1. hydroxylated α-cristobalite SiO2(101) with 4.9 single silanols per nm², etch step (*O)2SiF2 + HF(g) + H2O(g) → (*O)SiF3 + *OH + H2O(g) (HF breaking the Si-O back bond, with H2O as the proton's relay; once the site has reacted with 1 HF), 1.63 nm² slab cell: HSE06-D3(BJ)//r²SCAN+rVV10 (remark: not checked against measurements) co-adsorption energy of both molecules before reaction (negative if bound) -1.23 eV, overall reaction energy, separated reactants to separated products -0.27 eV, E_rxn at the best site found, isolated reactants to isolated products -0.39 eV, reaction energy before product desorption, relative to the separated reactants -0.89 eV, energy of the desorbed gaseous product relative to its adsorbed state 0.62 eV